## HfRuPo (F-43m)
r2SCAN results
average volume per atom: 21.8 Å3/atom

## monoclinic CsV3Se2S (No. 11)
r2SCAN+D4 results
G: 15 GPa
E: 39 GPa

## tetragonal InGa5N4 (No. 115)
r2SCAN results
theoretical energy band gap: 0.00 eV

## orthorhombic CaAgBi (210) (No. 62)
r2SCAN+rVV10 results
surface energy σ: 0.66 J m⁻²

## triclinic Ni7Mn23O40 (No. 2)
r2SCAN+U results
G: 55 GPa
E: 148 GPa

## orthorhombic Bi2Fe2O5 (No. 46)
r2SCAN+U+rVV10 results
largest atomic magnetic moment: 3.37 Bohr magnetons
μ_0M_s: 0.00 T
lowest energy among non-FM spin configurations, referenced to FM: -38.2 meV per magnetic atom

## orthorhombic Bi3RuO7 (No. 20)
HSE06 results
theoretical energy band gap: 1.07 eV

## orthorhombic HfFeP (No. 62), double counting: fixed, bands: r2scan, kelvin: 600
r2SCAN+DMFT at 600 K with a fixed double counting, paramagnetic results
gap in the paramagnetic DMFT spectral function: 0.0 eV
largest screened local moment along one axis from paramagnetic DMFT: 0.70 Bohr magnetons
largest instantaneous local magnetic moment along one axis from DMFT: 1.82 Bohr magnetons

## monoclinic Lu2NiMnO6 (No. 14)
r2SCAN+U results
G: 96 GPa
E: 248 GPa

## triclinic TeSO (No. 1)
r2SCAN+rVV10 results
net spin moment: 0.00 μ_B/atom

## orthorhombic TaFeAs2 (No. 62)
r2SCAN+rVV10 results
density: 10.28 g cm⁻³
cohesive energy per atom: 5.20 eV atom⁻¹
DOS at the Fermi level: 0.343 per eV per atom

## cubic cobalt pernitride (No. 205)
PBEsol results
formation energy: 0.11 eV atom⁻¹

## orthorhombic MgVSiO4 (No. 63)
HSE06 results
theoretical energy band gap: 2.88 eV

## β-Co2As2O7 (C2/m)
r2SCAN+U results
density: 4.80 g cm⁻³
signed distance to the hull of all other phases (positive above): 22 meV atom⁻¹

## triclinic Sc3In3N2O2F20 (No. 1), start: r²SCAN
derived from DFT (r2SCAN) results
energy gap E_g of the r²SCAN calculation used as input to G₀W₀: 3.92 eV

## Cr8B (Pmmn)
r2SCAN results
largest atomic magnetic moment: 2.46 Bohr magnetons
μ_0M_s: 0.00 T
abs(P(E_F)): 0.00 %